Relaxed structures from a DFT study of As on Ga's site at the As core of the perfect 60° dislocation in GaAs (F-43m)

They can include metastable forms and reference structures, such as a clean host or a free molecule. Learned potentials proposed many of the starting structures, and made any amorphous part.

The defect in the dipole's cell (As289Ga287), relaxed in r2SCAN:
576
Lattice="18.9511 -19.7375 -0.8986 22.6495 19.7375 0.508 0 0 16.0337" pbc="T T T"
As 24.82 -0.43 -0.226
As 23.019 -3.708 0.024
Ga 18.339 -2.896 0.02
Ga 25.322 -2.866 0.019
Ga 23.183 -6.171 0.148
As 20.643 -16.862 0.209
Ga 23.019 -16.022 0.202
As 23.187 -13.556 0.234
Ga 25.549 -12.759 0.244
As 25.606 -10.268 0.229
Ga 20.929 -9.456 0.228
As 20.878 -6.996 0.176
As 27.958 -6.91 0.205
Ga 16.282 -6.226 0.248
As 16.119 -3.797 0.168
As 30.339 -3.428 0.189
Ga 16.122 -16.038 0.268
As 16.275 -13.585 0.33
Ga 18.58 -12.748 0.269
As 18.627 -10.295 0.276
Ga 27.95 -9.427 0.264
Ga 30.301 -5.984 0.269
Ga 14.07 -9.488 0.393
As 14.017 -7.068 0.406
As 11.276 -0.519 0.366
As 11.784 -10.291 0.517
Ga 11.729 -2.954 0.459
Ga 32.879 -2.735 0.492
Ga 9.498 -6.325 0.632
As 7.184 -7.025 0.728
As 40.433 -0.438 0.663
As 33.502 -0.314 0.735
Ga 35.915 0.445 0.692
As 9.533 -3.929 0.76
As 36.459 2.868 0.838
Ga 5.192 -2.855 0.871
Ga 8.187 0.335 1.049
Ga 1.205 0.439 1.047
Ga 32.134 3.972 1.006
Ga 34.441 7.042 0.963
As 5.753 -0.44 1.056
As 8.806 2.759 1.12
As 29.898 3.113 1.142
As 32.127 6.36 1.061
Ga 11.324 3.465 1.209
As 11.303 6.016 1.227
Ga 27.56 7.084 1.239
Ga 29.823 10.3 1.166
As 25.311 6.193 1.349
Ga 13.64 6.929 1.312
As 13.653 9.451 1.266
As 27.53 9.506 1.257
Ga 15.999 10.272 1.342
Ga 22.969 10.277 1.348
Ga 25.338 13.589 1.339
As 16.196 2.784 1.42
Ga 25.437 3.747 1.408
As 18.384 6.131 1.395
Ga 20.692 6.97 1.396
As 20.663 9.435 1.371
As 23.032 12.735 1.378
As 16.065 12.761 1.35
Ga 18.427 13.556 1.394
As 25.521 16.041 1.416
As 23.201 2.861 1.498
Ga 18.505 3.655 1.47
As 18.626 16.021 1.457
Ga 21.003 16.862 1.465
As 14.558 -0.816 1.694
Ga 16.668 0.325 1.701
Ga 23.613 0.423 1.733
As 21.361 -0.444 1.756
As 28.27 -0.354 1.774
As 19.529 -3.726 2.046
Ga 21.8 -2.883 2.001
As 26.605 -3.65 2.067
Ga 28.95 -2.765 2.121
Ga 30.266 0.906 2.063
Ga 19.535 -16.026 2.221
Ga 22.037 -12.734 2.239
As 22.093 -10.269 2.234
Ga 24.422 -9.45 2.224
As 24.39 -6.974 2.167
Ga 19.704 -6.18 2.176
Ga 26.715 -6.129 2.186
As 17.199 -16.886 2.259
As 19.709 -13.569 2.265
Ga 15.179 -12.734 2.349
As 29.114 -10.308 2.284
Ga 17.489 -9.477 2.289
As 17.432 -7.037 2.257
As 31.476 -6.881 2.303
Ga 15.049 -3.093 2.267
As 15.2 -10.302 2.383
Ga 12.868 -6.29 2.429
Ga 33.855 -6.119 2.45
As 12.793 -3.884 2.432
Ga 10.633 -9.526 2.542
As 34.018 -3.634 2.503
As 10.609 -7.13 2.607
Ga 36.456 -2.862 2.567
As 36.973 -0.432 2.685
Ga 39.356 0.419 2.676
Ga 6.081 -6.203 2.756
Ga 8.474 -3.086 2.799
Ga 32.569 0.733 2.783
As 6.172 -3.772 2.855
Ga 35.459 3.789 2.862
As 35.537 6.21 2.945
As 2.293 -0.417 3.037
As 33.167 3.088 2.979
As 9.082 -0.726 3.088
Ga 4.679 0.435 3.06
As 5.202 2.867 3.099
Ga 7.644 3.628 3.125
Ga 30.99 7.116 3.087
As 30.96 9.516 3.147
As 12.666 2.657 3.237
Ga 28.753 3.905 3.163
As 7.756 6.119 3.151
As 28.712 6.312 3.226
Ga 10.135 6.9 3.214
Ga 12.484 10.325 3.249
As 14.868 6.11 3.334
As 24.111 9.455 3.345
Ga 26.393 10.307 3.277
As 26.432 12.743 3.327
Ga 13.194 0.168 3.426
As 26.59 2.916 3.418
Ga 14.971 3.616 3.388
As 21.872 6.156 3.405
Ga 17.195 6.957 3.385
Ga 24.152 7.006 3.357
As 17.175 9.438 3.353
Ga 19.505 10.26 3.375
As 19.574 12.727 3.394
Ga 21.905 13.563 3.391
Ga 24.446 16.889 3.435
As 19.745 2.845 3.504
Ga 22.019 3.699 3.482
As 22.108 16.021 3.457
As 17.919 -0.466 3.747
Ga 20.167 0.402 3.729
Ga 27.037 0.501 3.725
As 24.818 -0.429 3.782
As 23.021 -3.707 4.034
Ga 18.37 -2.895 4.045
Ga 25.322 -2.863 4.027
As 20.644 -16.862 4.216
Ga 23.021 -16.025 4.207
As 23.186 -13.558 4.24
Ga 25.549 -12.761 4.249
As 25.605 -10.269 4.236
Ga 20.927 -9.456 4.237
As 20.879 -6.996 4.187
As 27.957 -6.911 4.212
Ga 23.183 -6.17 4.157
As 16.182 -3.86 4.249
As 30.338 -3.428 4.197
Ga 16.12 -16.039 4.276
As 16.273 -13.586 4.338
Ga 18.578 -12.749 4.279
As 18.626 -10.296 4.29
Ga 27.95 -9.43 4.269
Ga 16.302 -6.277 4.298
Ga 30.3 -5.985 4.276
Ga 14.069 -9.493 4.406
As 14.019 -7.074 4.417
Ga 11.666 -3.043 4.437
As 11.169 -0.663 4.4
As 11.782 -10.292 4.524
Ga 32.879 -2.735 4.501
Ga 9.476 -6.371 4.638
As 7.163 -7.05 4.737
As 40.437 -0.439 4.668
As 33.502 -0.314 4.743
Ga 35.915 0.445 4.701
As 9.481 -3.989 4.759
As 36.457 2.868 4.846
Ga 5.18 -2.856 4.884
Ga 1.212 0.438 5.048
Ga 32.133 3.972 5.015
Ga 34.44 7.041 4.971
As 5.728 -0.441 5.073
Ga 8.152 0.338 5.063
As 8.823 2.749 5.126
As 32.126 6.36 5.068
As 29.897 3.113 5.15
Ga 11.367 3.429 5.214
As 11.314 5.993 5.227
Ga 27.556 7.075 5.247
Ga 29.812 10.281 5.175
Ga 13.646 6.92 5.314
As 13.655 9.445 5.271
As 27.52 9.495 5.266
Ga 16 10.27 5.348
Ga 25.336 13.588 5.348
As 16.242 2.824 5.448
Ga 25.434 3.744 5.416
As 18.397 6.147 5.404
As 25.306 6.189 5.357
Ga 20.702 6.979 5.405
As 20.666 9.441 5.379
Ga 22.971 10.28 5.356
As 23.031 12.736 5.386
As 16.065 12.76 5.357
Ga 18.427 13.556 5.401
As 25.512 16.04 5.426
As 23.198 2.86 5.505
Ga 18.543 3.679 5.486
As 18.628 16.02 5.463
Ga 21.004 16.862 5.471
As 14.46 -0.567 5.588
Ga 16.681 0.376 5.687
Ga 23.62 0.423 5.748
As 21.37 -0.446 5.775
As 28.269 -0.353 5.783
Ga 21.813 -2.884 6.018
As 19.544 -3.725 6.071
As 26.605 -3.647 6.074
Ga 14.946 -2.946 6.149
Ga 28.95 -2.764 6.129
Ga 30.266 0.906 6.073
Ga 19.532 -16.027 6.227
Ga 22.034 -12.734 6.245
As 22.092 -10.269 6.241
Ga 24.42 -9.447 6.229
As 24.39 -6.971 6.175
Ga 19.71 -6.18 6.191
Ga 26.714 -6.124 6.19
As 17.197 -16.886 6.266
As 19.707 -13.569 6.275
As 29.116 -10.311 6.285
Ga 17.495 -9.492 6.315
As 17.446 -7.056 6.298
As 31.478 -6.881 6.309
Ga 15.18 -12.737 6.359
As 15.202 -10.305 6.395
Ga 12.878 -6.278 6.437
As 12.758 -3.867 6.43
Ga 33.857 -6.119 6.457
As 34.019 -3.634 6.511
Ga 10.638 -9.524 6.552
As 10.616 -7.126 6.614
Ga 36.458 -2.862 6.575
As 36.975 -0.432 6.692
Ga 39.359 0.418 6.682
Ga 6.077 -6.206 6.765
Ga 8.472 -3.093 6.803
Ga 32.569 0.733 6.791
As 6.168 -3.775 6.864
Ga 35.459 3.788 6.871
As 2.281 -0.418 7.048
As 33.167 3.089 6.988
As 35.536 6.209 6.954
As 9.066 -0.724 7.094
Ga 4.659 0.437 7.073
As 5.203 2.865 7.105
Ga 7.65 3.625 7.126
Ga 30.991 7.116 7.097
Ga 28.753 3.905 7.172
As 7.756 6.117 7.155
As 28.713 6.312 7.234
Ga 10.137 6.893 7.209
As 30.962 9.517 7.156
As 12.661 2.704 7.278
As 14.872 6.123 7.345
Ga 12.485 10.324 7.253
Ga 26.392 10.306 7.286
As 26.428 12.742 7.336
As 26.589 2.916 7.427
Ga 14.98 3.634 7.406
As 21.876 6.159 7.415
Ga 17.2 6.965 7.394
Ga 24.154 7.007 7.366
As 17.177 9.443 7.362
As 24.11 9.456 7.354
Ga 19.507 10.263 7.383
As 19.574 12.729 7.403
Ga 21.904 13.563 7.4
Ga 24.44 16.887 7.445
Ga 13.156 0.235 7.453
As 19.756 2.856 7.521
Ga 22.029 3.703 7.495
As 22.103 16.021 7.466
As 17.897 -0.449 7.747
Ga 20.156 0.41 7.731
Ga 27.04 0.502 7.736
As 24.822 -0.43 7.796
Ga 18.344 -2.881 8.042
Ga 25.327 -2.865 8.04
As 23.026 -3.708 8.05
As 20.639 -16.864 8.221
Ga 23.013 -16.023 8.208
As 23.185 -13.557 8.244
Ga 25.545 -12.754 8.25
As 25.605 -10.264 8.238
Ga 20.931 -9.457 8.249
As 20.882 -6.996 8.201
As 27.957 -6.901 8.213
Ga 23.186 -6.171 8.169
As 16.109 -3.755 8.171
As 30.341 -3.425 8.204
Ga 16.121 -16.039 8.286
As 16.274 -13.586 8.35
Ga 18.581 -12.754 8.293
As 18.631 -10.302 8.311
Ga 27.947 -9.415 8.262
Ga 16.273 -6.199 8.278
Ga 30.302 -5.981 8.281
Ga 14.072 -9.488 8.413
As 14.018 -7.066 8.425
Ga 11.653 -3.022 8.447
As 11.147 -0.646 8.412
As 11.785 -10.29 8.534
Ga 32.881 -2.734 8.508
Ga 9.478 -6.369 8.644
As 7.164 -7.049 8.745
As 40.433 -0.439 8.678
Ga 35.917 0.445 8.709
As 9.476 -3.986 8.768
As 33.504 -0.313 8.751
Ga 5.176 -2.857 8.891
As 36.458 2.869 8.855
Ga 32.133 3.973 9.024
Ga 34.442 7.043 8.981
As 5.715 -0.439 9.082
Ga 8.137 0.337 9.07
Ga 1.204 0.438 9.059
As 8.811 2.754 9.137
As 32.128 6.361 9.078
As 29.897 3.113 9.159
Ga 11.343 3.471 9.231
As 11.303 6.022 9.237
Ga 29.813 10.281 9.183
Ga 13.643 6.93 9.322
Ga 27.557 7.076 9.256
As 13.655 9.452 9.279
As 27.521 9.496 9.274
Ga 25.436 3.744 9.427
As 18.398 6.153 9.415
As 25.308 6.189 9.367
Ga 20.705 6.982 9.414
As 20.667 9.444 9.389
Ga 16.001 10.274 9.357
Ga 22.972 10.28 9.366
As 23.03 12.737 9.396
As 16.066 12.763 9.366
Ga 18.428 13.557 9.411
Ga 25.334 13.588 9.357
As 25.509 16.039 9.435
As 16.24 2.838 9.463
As 23.201 2.861 9.517
Ga 18.544 3.687 9.499
As 18.628 16.021 9.473
Ga 21.004 16.862 9.482
As 14.44 -0.536 9.608
Ga 16.671 0.393 9.698
As 21.356 -0.44 9.78
As 28.273 -0.353 9.792
Ga 23.613 0.423 9.754
Ga 21.797 -2.88 10.021
As 19.522 -3.718 10.069
As 26.61 -3.65 10.086
Ga 28.954 -2.765 10.139
Ga 30.268 0.908 10.082
Ga 19.537 -16.031 10.238
Ga 24.426 -9.45 10.239
As 24.395 -6.975 10.185
Ga 19.701 -6.173 10.195
Ga 26.719 -6.129 10.201
Ga 14.941 -2.919 10.154
As 17.2 -16.887 10.276
As 19.713 -13.576 10.285
Ga 22.04 -12.736 10.254
As 22.098 -10.271 10.251
As 29.107 -10.274 10.282
Ga 17.484 -9.459 10.312
As 17.422 -7.01 10.282
As 31.478 -6.873 10.317
Ga 15.181 -12.73 10.369
As 15.2 -10.296 10.405
Ga 12.877 -6.271 10.445
As 12.761 -3.858 10.428
Ga 33.858 -6.116 10.465
As 34.02 -3.632 10.519
Ga 10.64 -9.521 10.561
As 10.617 -7.122 10.621
Ga 36.458 -2.861 10.584
As 36.975 -0.431 10.701
Ga 39.359 0.418 10.693
Ga 6.076 -6.208 10.773
Ga 8.461 -3.097 10.811
Ga 32.571 0.734 10.8
As 6.16 -3.777 10.873
Ga 35.46 3.791 10.88
As 33.168 3.09 10.997
As 35.538 6.213 10.964
As 9.036 -0.727 11.105
As 2.276 -0.416 11.059
Ga 4.651 0.44 11.081
As 5.185 2.87 11.107
Ga 7.617 3.642 11.119
Ga 30.993 7.118 11.106
Ga 28.755 3.907 11.182
As 7.748 6.133 11.155
As 28.714 6.314 11.243
Ga 10.115 6.952 11.198
As 30.964 9.52 11.165
As 12.626 2.757 11.286
Ga 12.485 10.336 11.258
Ga 26.392 10.305 11.295
As 26.428 12.741 11.345
Ga 13.08 0.292 11.429
As 26.591 2.916 11.437
Ga 14.969 3.643 11.418
As 14.868 6.131 11.354
As 21.875 6.159 11.424
Ga 17.199 6.968 11.404
Ga 24.154 7.007 11.375
As 17.177 9.447 11.371
As 24.11 9.456 11.362
Ga 19.507 10.264 11.393
As 19.575 12.73 11.413
Ga 21.905 13.564 11.411
As 19.751 2.858 11.533
Ga 22.027 3.703 11.506
As 22.106 16.021 11.477
Ga 24.444 16.887 11.458
Ga 20.147 0.412 11.743
Ga 27.039 0.501 11.742
As 17.884 -0.447 11.754
As 24.82 -0.431 11.8
Ga 25.323 -2.866 12.045
As 23.02 -3.708 12.05
Ga 18.337 -2.88 12.051
As 20.644 -16.865 12.235
Ga 23.018 -16.023 12.224
As 20.88 -6.996 12.201
As 27.959 -6.908 12.23
Ga 23.185 -6.171 12.174
As 16.094 -3.73 12.19
As 30.341 -3.427 12.214
Ga 16.122 -16.039 12.294
As 23.188 -13.557 12.257
Ga 25.549 -12.757 12.263
Ga 18.581 -12.749 12.293
As 18.629 -10.294 12.302
As 25.607 -10.267 12.252
Ga 20.931 -9.456 12.253
Ga 27.95 -9.424 12.285
Ga 16.268 -6.181 12.288
Ga 30.303 -5.983 12.294
As 16.276 -13.586 12.355
Ga 14.07 -9.476 12.425
As 14.013 -7.051 12.439
Ga 11.658 -3.016 12.439
As 11.116 -0.648 12.41
As 11.785 -10.283 12.545
Ga 32.881 -2.734 12.518
Ga 9.481 -6.368 12.653
As 40.434 -0.439 12.689
Ga 35.916 0.445 12.717
As 7.168 -7.045 12.752
As 9.486 -3.984 12.769
As 33.504 -0.313 12.76
Ga 5.186 -2.854 12.907
As 36.459 2.868 12.863
Ga 32.135 3.975 13.033
Ga 34.443 7.048 12.99
As 5.708 -0.432 13.093
Ga 1.206 0.438 13.073
Ga 8.123 0.351 13.077
As 8.77 2.776 13.123
As 32.129 6.364 13.087
As 29.899 3.115 13.168
Ga 11.239 3.583 13.176
As 11.279 6.096 13.211
Ga 29.814 10.284 13.191
Ga 13.639 6.948 13.325
Ga 27.557 7.078 13.265
As 13.653 9.465 13.286
As 27.522 9.498 13.283
Ga 25.436 3.744 13.435
As 18.393 6.149 13.424
As 25.308 6.189 13.376
Ga 20.701 6.979 13.423
As 20.666 9.442 13.398
Ga 16.001 10.278 13.366
Ga 22.972 10.28 13.375
As 23.032 12.737 13.405
As 16.066 12.766 13.375
Ga 18.428 13.558 13.42
Ga 25.338 13.589 13.367
As 25.517 16.041 13.448
As 16.221 2.828 13.475
As 23.201 2.86 13.526
Ga 18.531 3.68 13.511
As 18.628 16.022 13.482
Ga 21.004 16.862 13.491
As 14.392 -0.547 13.591
Ga 16.647 0.376 13.711
As 21.36 -0.444 13.782
As 28.271 -0.353 13.799
Ga 23.614 0.422 13.76
Ga 21.798 -2.884 14.025
As 19.526 -3.724 14.07
As 26.606 -3.65 14.092
Ga 28.951 -2.764 14.147
Ga 30.267 0.908 14.089
Ga 19.535 -16.026 14.247
Ga 24.424 -9.449 14.249
As 24.392 -6.974 14.192
Ga 19.704 -6.178 14.199
Ga 26.717 -6.129 14.212
Ga 14.931 -2.93 14.21
As 17.199 -16.886 14.285
As 19.71 -13.569 14.29
Ga 22.039 -12.735 14.264
As 22.095 -10.27 14.258
As 29.113 -10.299 14.31
Ga 17.489 -9.472 14.311
As 17.43 -7.03 14.273
As 31.477 -6.878 14.329
Ga 15.181 -12.734 14.374
As 15.202 -10.301 14.408
As 12.74 -3.838 14.446
Ga 12.872 -6.258 14.463
Ga 33.857 -6.118 14.475
As 34.019 -3.633 14.529
Ga 10.639 -9.515 14.573
As 10.616 -7.114 14.635
Ga 36.457 -2.861 14.593
As 36.973 -0.431 14.711
Ga 39.357 0.419 14.702
Ga 6.093 -6.189 14.781
Ga 8.522 -3.059 14.819
Ga 32.57 0.733 14.807
As 6.208 -3.753 14.881
Ga 35.461 3.79 14.887
As 33.169 3.089 15.005
As 35.538 6.211 14.971
As 9.145 -0.676 15.085
As 2.28 -0.417 15.072
Ga 4.658 0.44 15.1
As 5.195 2.869 15.125
Ga 7.633 3.635 15.147
Ga 30.993 7.121 15.115
As 12.513 2.849 15.161
Ga 28.755 3.908 15.19
As 7.752 6.125 15.175
Ga 10.127 6.913 15.237
As 30.965 9.523 15.174
As 28.715 6.316 15.252
Ga 12.485 10.329 15.275
Ga 26.398 10.313 15.304
As 26.591 2.917 15.445
Ga 14.913 3.645 15.404
As 14.855 6.134 15.357
As 21.874 6.158 15.432
Ga 17.191 6.963 15.412
Ga 24.154 7.009 15.384
As 17.174 9.443 15.379
As 24.115 9.459 15.371
Ga 19.505 10.261 15.401
As 19.574 12.728 15.421
As 26.441 12.751 15.353
Ga 21.904 13.562 15.419
As 19.749 2.849 15.537
Ga 22.024 3.701 15.513
As 22.105 16.021 15.485
Ga 24.441 16.887 15.466
As 13.387 0.479 15.625
Ga 20.147 0.402 15.741
As 17.891 -0.462 15.757
Ga 27.039 0.502 15.75
